Bi$_2$N$_2$OSTh$_4$ [C222]
functional: r²SCAN
bulk elastic modulus: 86 GPa

Fe6In2SnPb3 [Imm2]
functional: PET-OMat-S (machine-learned potential)
remark: not the ground state
bulk elastic modulus: 71 GPa

FeIrB [Fdd2]
functional: MACE-MPA-0 (machine-learned potential)
bulk elastic modulus: 203 GPa

MgYCu [P-62m]
functional: PET-MAD-S 1.6 (machine-learned potential)
bulk elastic modulus: 56 GPa

MnMo$_2$Ru$_2$Ta [I4/mmm]
functional: MACE-MPA-0 (machine-learned potential)
bulk elastic modulus: 239 GPa

SrNiAl2 [R-3m]
functional: GGA-PBEsol
bulk elastic modulus: 58 GPa

SbSeTe [P$\bar{1}$]
functional: SOGGA
remark: doubtful: the k-mesh, or the interpolation on it, may be too coarse
bulk elastic modulus: 33 GPa

HfPt$_2$ [I4/mmm]
functional: PET-OMAD-S (machine-learned potential)
bulk elastic modulus: 203 GPa